PBEsol gives ZrPbO$_{3}$ (space group P2$_{1}$/m, no. 11) (+2.4% uniaxial strain along [010]) a CBM effective mass of 0.61 m₀.
MS1 predicts that ordered Mg$_{0.5}$Cd$_{0.5}$S (space group P3m1, no. 156) has a CBM effective mass of 0.23 m₀.
PBEsol gives La2AgAuO4 (space group P-1) (+1% uniaxial strain along [010]) a CBM effective mass of 0.55 m₀.
r²SCAN predicts that Cd$_{2}$Mg$_{2}$CsAs$_{3}$ (space group Pmmm, no. 47) has a CBM effective mass of 0.13 m₀.
mBJ predicts that rock-salt ZnO (-0.5% uniaxial strain along [111]) has a CBM effective mass of 0.30 m₀. When unstrained ZnO (P63mc) is measured, the electron mass is 0.27 m_e (mean value).
rev-vdW-DF2 gives SnClI (space group Pnma, no. 62) a CBM effective mass of 0.45 m₀.
PBEsol predicts that ordered Si$_{0.5}$Ge$_{0.5}$C (space group P3m1, no. 156) (at 8 GPa) (remark: doubtful: the result may have an error that comes from the set-up or the analysis) has a CBM effective mass of 0.42 m₀.
r²SCAN+D3(BJ) predicts that ordered Mg$_{2}$SI$_{1.5}$Br$_{0.5}$ (space group Cm, no. 8) (on the lattice of Mg4Se2I3Br) (remark: doubtful) has a CBM effective mass of 0.46 m₀.
HSE06 gives argyrodite Li$_{6}$PO$_{5}$Br (+0.5% biaxial strain in the (001) plane) a CBM effective mass of 0.54 m₀.
r²SCAN+D3(BJ) gives C$_{10}$H$_{4}$Cl$_{5}$NO$_{2}$S (space group P-1, no. 2) (-2% uniaxial strain along [001]) a CBM effective mass of 4.31 m₀.
r²SCAN predicts that Ta$_{2}$MgO$_{6}$ (space group C2/m, no. 12) (remark: doubtful) has a CBM effective mass of 1.63 m₀.
r²SCAN predicts that Sr$_{2}$Ge$_{3}$O$_{8}$ (space group C2/m, no. 12) has a CBM effective mass of 0.37 m₀.
vdW-DF-cx gives N (space group Immm, no. 71) (at 1.5 GPa) a CBM effective mass of 1.94 m₀.
r²SCAN predicts that ordered In$_{0.2}$Ga$_{0.8}$Sb (space group Imm2, no. 44) (remark: doubtful: the gap is so narrow that the bands may be inverted) has a CBM effective mass of 0.02 m₀.
r²SCAN+D3(BJ) gives CS$_{14}$ (space group R-3m, no. 166) a CBM effective mass of 0.58 m₀.
LDA predicts that ordered RhSbSe$_{0.25}$S$_{0.75}$ (space group R3, no. 146) (remark: doubtful) has a CBM effective mass of 1.50 m₀.
r²SCAN+D3(BJ) gives skippenite (Bi$_{2}$Se$_{2}$Te) (+3.6% uniaxial strain along [0001]) a CBM effective mass of 0.16 m₀.
mTASK gives PbCO$_{3}$ (space group Pmmn, no. 59) (remark: doubtful) a CBM effective mass of 1.53 m₀.
HSE06 gives CdIn$_{2}$SrCl$_{6}$ (space group R3, no. 146) a CBM effective mass of 0.79 m₀.
LDA gives In$_{3}$Sc$_{4}$N$_{7}$ (space group I4/mmm, no. 139) (at 6 GPa) a CBM effective mass of 0.28 m₀.
PBEsol gives Ga$_{2}$Al$_{2}$BaO$_{7}$ (space group P6$_{3}$/m, no. 176) (at 4.5 GPa) a CBM effective mass of 0.37 m₀.
HSE06 predicts that Sr$_{5}$N$_{2}$Se$_{2}$ (space group C2/m, no. 12) (at 4 GPa) has a CBM effective mass of 0.29 m₀.
PBEsol+D3(BJ) gives B$_{2}$S$_{2}$O$_{9}$ (space group C2, no. 5) a CBM effective mass of 0.92 m₀.
GFN1-xTB (tight binding) gives ordered Sn$_{0.5}$Ge$_{0.5}$Si$_{2}$N$_{4}$ (space group Pm, no. 6) (-0.5% uniaxial strain along [100]) a CBM effective mass of 1.53 m₀.
SCAN+rVV10 gives PtSr$_{2}$H$_{4}$ (space group I4/mmm, no. 139) a CBM effective mass of 0.37 m₀.
HSE06 gives Mg4SnSe5 (space group R-3m) (+1.12% shear strain between [0001] and [11-20]) (remark: doubtful) a CBM effective mass of 0.27 m₀.
r²SCAN+D3(BJ) predicts that PoSe$_{2}$ (space group C2/m, no. 12) (remark: doubtful) has a CBM effective mass of 0.18 m₀.
r²SCAN+rVV10 predicts that C$_{16}$H$_{20}$Te$_{2}$ (space group P-1, no. 2) (remark: doubtful) has a CBM effective mass of 1.95 m₀.
r²SCAN predicts that PdK$_{2}$F$_{3}$I (space group Amm2, no. 38) has a CBM effective mass of 0.92 m₀.
AM05 gives MoLi$_{2}$O$_{4}$ (space group Fd-3m, no. 227) a CBM effective mass of 2.24 m₀.
PBEsol gives ordered Ga$_{0.75}$Al$_{0.25}$N (space group P3m1, no. 156) (+0.8% uniaxial strain along [0001]) a CBM effective mass of 0.20 m₀.
PBEsol+D3(BJ) predicts that CsHg2InTe4 (space group I222) (remark: doubtful: it relaxed to a cell whose proportions differ from the given one's by over 8%) has a CBM effective mass of 0.21 m₀.